First-principles data

Q: What does r2SCAN give for Ca2NiTeO6 (No. 14)?
A: The mass density is 5.20 g/cm3, the energy above the lowest-energy combination of other phases is -12 meV/atom and the E_coh is 4.96 eV atom⁻¹.

Q: What does r²SCAN+rVV10 give for YCu2Te3 (C2/m)?
A: The mass density is 6.16 g/cm3, the energy above the lowest-energy combination of other phases is 58 meV/atom, the E_coh is 4.02 eV atom⁻¹ and the DOS at E_F is 0.43 per eV per atom.

Q: What does r²SCANh give for ordered Mg0.0625Hg0.5Zn0.4375O (No. 12)?
A: The mass density is 9.10 g/cm3 and the energy above the lowest-energy combination of other phases is 60 meV/atom.

Task: estimate the r2SCAN result for ThSnPo (No. 129).
Answer: mass density 9.86 g/cm3, energy above the lowest-energy combination of other phases 9 meV/atom, E_coh 4.72 eV atom⁻¹ and DOS at E_F 0.19 per eV per atom

Task: estimate the r2SCAN result for MnCoGe (No. 186).
Answer: mass density 8.05 g/cm3, energy above the lowest-energy combination of other phases 66 meV/atom, E_coh 4.12 eV atom⁻¹ and DOS at E_F 0.35 per eV per atom

Q: What does r2SCAN give for ordered ScSe0.75S0.25 (No. 65)?
A: The mass density is 4.72 g/cm3, the energy above the lowest-energy combination of other phases is 36 meV/atom, the E_coh is 5.22 eV atom⁻¹ and the DOS at E_F is 0.50 per eV per atom.

Q: What does r2SCAN give for YGa (No. 63)?
A: The mass density is 5.51 g/cm3, the E_coh is 4.24 eV atom⁻¹ and the DOS at E_F is 0.533 per eV per atom.

Q: What does r2SCAN give for CuFeIrS4 (No. 74)?
A: The mass density is 6.33 g/cm3, the energy above the lowest-energy combination of other phases is 57 meV/atom, the E_coh is 4.40 eV atom⁻¹ and the DOS at E_F is 0.19 per eV per atom.

Q: What does r²SCAN+rVV10 give for Ba2Zn3Ga5 (No. 115)?
A: The mass density is 6.30 g/cm3, the energy above the lowest-energy combination of other phases is 12 meV/atom, the E_coh is 2.90 eV atom⁻¹ and the DOS at E_F is 0.34 per eV per atom.

Q: What does r²SCAN+rVV10 give for Ac2SnI2 (No. 166)?
A: The mass density is 6.23 g/cm3, the energy above the lowest-energy combination of other phases is -17 meV/atom and the E_coh is 4.22 eV atom⁻¹.

Task: estimate the r²SCAN+rVV10 result for In2GeTe (P-4m2).
Answer: mass density 5.55 g/cm3 and E_coh 3.17 eV atom⁻¹

Task: estimate the MS2 result for MoRu7 (No. 187).
Answer: mass density 12.26 g/cm3 and DOS at E_F 0.73 per eV per atom

Task: estimate the r²SCAN+rVV10 result for Hf3AuN (No. 221).
Answer: mass density 14.85 g/cm3, energy above the lowest-energy combination of other phases 115 meV/atom, E_coh 6.78 eV atom⁻¹ and DOS at E_F 0.47 per eV per atom

When MgAl2O4 (Fd-3m) is measured, the density is 3.582 g/cm³ (298 K) and the cohesive energy is 6.101 eV per atom.
Task: estimate the r2SCAN result for CaTi2O4-type magnesium aluminum oxide.
Answer: mass density 3.96 g/cm3, energy above the lowest-energy combination of other phases 97 meV/atom and E_coh 6.05 eV atom⁻¹

Task: estimate the r²SCAN+U result for ZrV2O6 (No. 8).
Answer: mass density 4.72 g/cm3 and energy above the lowest-energy combination of other phases 63 meV/atom

Task: estimate the r2SCAN result for Cu2GeTeSe2 (Imm2).
Answer: mass density 5.79 g/cm3, energy above the lowest-energy combination of other phases 11 meV/atom and E_coh 3.40 eV atom⁻¹

Q: What does r2SCAN give for Lu3Pd2Ga9 (Immm)?
A: The mass density is 9.33 g/cm3, the energy above the lowest-energy combination of other phases is -2 meV/atom, the E_coh is 3.98 eV atom⁻¹ and the DOS at E_F is 0.16 per eV per atom.

Q: What does r²SCAN+U give for Li2Zn5Si5O16 (No. 1)?
A: The mass density is 3.62 g/cm3 and the energy above the lowest-energy combination of other phases is 43 meV/atom.

Task: estimate the r²SCAN+rVV10 result for Sn5S7 (No. 12).
Answer: mass density 4.81 g/cm3, energy above the lowest-energy combination of other phases 38 meV/atom, E_coh 3.72 eV atom⁻¹ and DOS at E_F 0.14 per eV per atom

Experimentally, TeO2 (paratellurite, P41212) has a density of 6 g/cm³ (293 K).
Q: What does r²SCAN+U give for α-tellurium dioxide (No. 92) (spin polarisation off)?
A: The mass density is 5.86 g/cm3.

Q: What does r2SCAN give for magnesium chromate (MgCrO4) (No. 63)?
A: The mass density is 3.22 g/cm3, the energy above the lowest-energy combination of other phases is -82 meV/atom and the E_coh is 5.04 eV atom⁻¹.

Task: estimate the r2SCAN result for double perovskite barium magnesium tungstate (No. 225).
Answer: mass density 7.20 g/cm3, energy above the lowest-energy combination of other phases -54 meV/atom and E_coh 6.09 eV atom⁻¹

Q: What does r2SCAN give for Ba2HoBiO6 (Fm-3m)?
A: The mass density is 7.82 g/cm3 and the energy above the lowest-energy combination of other phases is 5 meV/atom.

In experiments on Nb3B4 (Immm), the density is 7.32 g/cm³ (X-ray).
Task: estimate the r2SCAN result for Nb3B4 (No. 71).
Answer: mass density 7.30 g/cm3, energy above the lowest-energy combination of other phases -6 meV/atom, E_coh 7.13 eV atom⁻¹ and DOS at E_F 0.28 per eV per atom

Task: estimate the r2SCAN result for ScZr5N6 (No. 12).
Answer: mass density 6.79 g/cm3, energy above the lowest-energy combination of other phases 7 meV/atom, E_coh 7.10 eV atom⁻¹ and DOS at E_F 0.28 per eV per atom

Task: estimate the r2SCAN result for LiNbO3-type zinc metagermanate.
Answer: mass density 6.48 g/cm3, energy above the lowest-energy combination of other phases 81 meV/atom and E_coh 4.43 eV atom⁻¹

In experiments on Ta (Im-3m), the cohesive energy is 8.1 eV per atom (0 K). In experiments on Ta (cubic, Im-3m), the density is 16.6 g/cm³.
Q: What does r2SCAN give for Ta (Pm-3m) (no spin)?
A: The mass density is 16.48 g/cm3, the E_coh is 7.90 eV atom⁻¹ and the DOS at E_F is 1.278 per eV per atom.

Task: estimate the r²SCANh result for Sc4ZrN4 (No. 166).
Answer: mass density 4.64 g/cm3 and energy above the lowest-energy combination of other phases 57 meV/atom

Task: estimate the r2SCAN result for Y4InN3 (No. 194).
Answer: mass density 5.95 g/cm3, energy above the lowest-energy combination of other phases 31 meV/atom, E_coh 5.75 eV atom⁻¹ and DOS at E_F 0.23 per eV per atom

Task: estimate the r2SCAN result for Sr3Ga2O6 (P21).
Answer: mass density 4.65 g/cm3, energy above the lowest-energy combination of other phases 48 meV/atom and E_coh 5.15 eV atom⁻¹

Task: estimate the r2SCAN result for Sm3Ni6Ga2 (Im-3m).
Answer: mass density 8.81 g/cm3, energy above the lowest-energy combination of other phases 1 meV/atom and DOS at E_F 0.72 per eV per atom

Task: estimate the r2SCAN result for Ca3Ga2O6 (No. 139).
Answer: mass density 4.39 g/cm3, energy above the lowest-energy combination of other phases 68 meV/atom and E_coh 5.31 eV atom⁻¹